Calculated properties

At the PET-OMat-S (machine-learned potential) level, WCo5Pt6 [Cmmm] shows a Voigt–Reuss–Hill shear modulus of 106.1 GPa, an aggregate Young's modulus Y (VRH) of 269.0 GPa, a Poisson's ratio (Hill) of 0.268, a longitudinal sound speed in the polycrystalline material of 4.494 km/s, a transverse acoustic velocity v$_{T}$ in polycrystalline form of 2.529 km/s and a Debye temperature Θ$_{D}$ from the average sound velocity of 349.6 K.
At the r2SCAN+D3(BJ) level, a 2D sheet of CeH2P2O6 [P-3m1, no. 164] (1L) shows an energy of cleavage of 0.3 J/m^2.
According to r2SCAN+SOC, Si$_\text{Ga}$ in Ca$_{2}$Mg$_{3}$Ga [R$\bar{3}$m, No. 166] (12.5% Si) has a N(E) within ~0.4 eV of E$_{F}$ of 0.573 states/eV per atom.
At the DFT-r2SCAN level, a neutral Te vacancy (next to 2 Nb and 1 Re) in NbReS2Te2 [Imm2] (36-atom cell, from the pure elements) shows a defect formation enthalpy ΔH$_{f}$ of 1.7 eV.
According to HISS, EuCdSn(10$\bar{1}$0) [P6$_{3}$mc, No. 186] (16.9 Å film) has an E$_{vac}$ − E$_{F}$ of 4.6 eV.
According to DFT-r2SCAN, Ag$_{6}$AsPO$_{6}$ [R3, No. 146] has a density ρ of 7.251 g/cm³, a mean NN distance of 1.951 Å, a lattice parameter along the a axis of 8.066 Å, a c-axis lattice parameter of 10.35 Å, a mean interatomic distance between arsenic and its 3 nearest neighbouring atoms of 1.751 Å and a mean interatomic distance between phosphorus and its 3 nearest neighbouring atoms of 1.571 Å.
According to DFT (LDA), BiSbSTeSe [Cm, No. 8] (remark: doubtful: it includes the strain energy of another functional's geometry) has a ΔH$_{mix}$ relative to BiSbSTe$_{2}$ (Cm) and BiSbSSe$_{2}$ (Cm) of 11.74 meV per atom.
At the HISS level, the (010) surface of Ni3AgSn2Bi [Cm] (6.3 Å film) shows an E$_{vac}$ − E$_{F}$ of 4.5 eV.
According to DFT-r2SCAN, HfRhNiSn [F$\bar{4}$3m, No. 216] has a N(E) within ~0.2 eV of E$_{F}$ of 0.629 states/eV per atom and a mean magnitude of the group velocity on the Fermi surface of 3.552 10⁵ m/s.
According to optPBE-vdW, Ba$_{2}$InO$_{3}$F(100) [P4/nmm, No. 129] (6.2 Å film) (remark: doubtful: it includes the strain energy of another functional's geometry) has a surface energy γ of 0.8 J/m^2.
At the rev-vdW-DF2 level, HfSeHBr [R3m, No. 160] (remark: doubtful: it includes the strain energy of another functional's geometry) shows a heat of formation of -1.3 eV atom⁻¹.
At the DFT-HSE06 level, TaSn(001) [P2$_{1}$3, No. 198] (8.1 Å film) shows a calculated E$_{g}$ of 0.0 eV.
At the DFT-r2SCAN level, Cl$_\text{F}$ in RbH$_{2}$OF [Pnma, No. 62] (1 in 8) shows a substitutional energy of 1.9 eV.
According to r2SCAN+D3(BJ)-ATM, TaW2Mo3 [P4/mmm] has a N(E) within ~0.4 eV of E$_{F}$ of 0.462 states/eV per atom.
According to MVS, Al$_\text{Pt}$ (next to 8 Co and 4 Pt) in Fe$_{3}$Co$_{2}$Pt$_{7}$Ni$_{2}$ [P4/mmm, No. 123] (14.3% Al) has a N(E) within ~0.4 eV of E$_{F}$ of 0.832 states/eV per atom, a spin polarisation of the electronic states near the Fermi level of -64.13 %, a net spin magnetisation per cell of 16.52 μB and a largest single-site spin moment (m$_{max}$) of 3.224 μB.
At the DFT-PBEsol level, BaSrZn$_{2}$O$_{4}$ [Amm2, No. 38] shows a volume of 14 Å³ per atom.
At the DFT-r2SCAN level, a neutral He interstitial in Mg4Zn3 [P6/mmm] (42-atom cell, Zn-rich) shows a defect formation enthalpy ΔH$_{f}$ of 1.8 eV.
At the PET-MAD-S 1.6 (machine-learned potential) level, Ba2PbCaSe3S [P1] shows a Voigt–Reuss–Hill shear modulus of 27.42 GPa, an aggregate Young's modulus Y (VRH) of 68.63 GPa, a maximum zone-centre vibrational frequency of the computational cell of 198.9 cm⁻¹, a Poisson's ratio (Hill) of 0.251, a longitudinal sound speed in the polycrystalline material of 3.957 km/s and a transverse acoustic velocity v$_{T}$ in polycrystalline form of 2.280 km/s.
According to DFT-HSE06, Li$_{4}$PtO$_{4}$ [I4/m, No. 87] (remark: doubtful: it relaxed to a cell whose proportions differ from the given one's by over 8%) has a calculated E$_{g}$ of 0.7 eV.
At the DFT-HSE06 level, Ti$_\text{Hf}^{×}$ (site 1 of 3) in Hf$_{5}$Ti$_{2}$C$_{7}$ [P$\bar{1}$, No. 2] (42-atom cell, from the pure elements) (remark: doubtful: it includes the strain energy of another functional's geometry) shows a defect formation enthalpy ΔH$_{f}$ of 0.3 eV.
At the TASK level, Ac$_{4}$Cu$_{2}$Ag$_{2}$O$_{4}$SeS$_{3}$ [Fmm2, No. 42] shows an effective mass of electrons of 0.39 m_e.
At the DFT-r2SCAN level, Sr$_{2}$Ag$_{5}$Ga$_{3}$ [P$\bar{4}$m2, No. 115] shows a N(E) within ~0.4 eV of E$_{F}$ of 0.319 states/eV per atom.
At the DFT-r2SCAN level, TaCu$_{5}$(101) [P4/mmm, No. 123] (10.5 Å film) shows a surface energy γ of 2.0 J/m^2.
At the DFT-HSE06 level, the (100) surface of AuInTe2 [P21] (6.8 Å film) shows an ionization potential (IP) of 5.8 eV.
At the DFT-PBEsol level, Ba3RuPd4Au4 [P2] shows a N(E) within ~0.4 eV of E$_{F}$ of 0.623 states/eV per atom.
According to r2SCAN+D3(BJ), the (010) surface of BaSnS3 [Pnma] (7.9 Å film) has an ionization potential (IP) of 5.6 eV.
According to DFT-HSE06, CaCo$_{4}$As$_{2}$(100) [P4$_{2}$/mnm, No. 136] (14.4 Å film) has a N(E) within ~0.2 eV of E$_{F}$ of 0.115 states/eV per atom and a spin polarisation of the electronic states near the Fermi level of 28.36 %.
At the vdW-DF2 level, Ta$_\text{Hf}$ in HfIrRhSn [I$\bar{4}$m2, No. 119] (1 in 8) (remark: doubtful: it includes the strain energy of another functional's geometry) shows a substitutional energy of 1.5 eV.
At the DFT-r2SCAN level, V$_\text{Ba}^{×}$ (13-fold site) in Ba$_{4}$Ni [Fdd2, No. 43] (30-atom cell) shows a N(E) within ~0.4 eV of E$_{F}$ of 0.971 states/eV per atom.
At the HISS level, the (010) surface of ScAgSnS3 [Cmcm] (13.7 Å film) shows a calculated E$_{g}$ of 1.7 eV.
At the MS0 level, Ga$_\text{Sn}$ (site 3 of 3) in Sn$_{4}$S$_{4}$Se$_{3}$Te [Cm, No. 8] (1 in 8) (remark: doubtful: it includes the strain energy of another functional's geometry) shows a substitutional energy of 0.5 eV.
At the DFT-r2SCAN level, CrPt$_{5}$ [P4/mmm, No. 123] shows a volume of 15 Å³ per atom.